formula  case  theory  remark  electric quadrupole interaction constant C_Q(⁶⁷Zn) [MHz]  asymmetry η$_Q$ of the quadrupole coupling tensor
reduced-density amorphous InGaZnO$_4$ (ρ = 4.75 g cm⁻³)  Zn atom (bonded to 4 O; 3.88 Å from the defect) at interstitial H (charge +1; as a hydroxyl; nearest metals In at 2.6 Å, In at 2.6 Å, In at 3.0 Å, Ga at 3.0 Å and Zn at 3.3 Å)  DFT-r2SCAN  such values missed their lab check; a learned potential made the glass  -26.8  0.79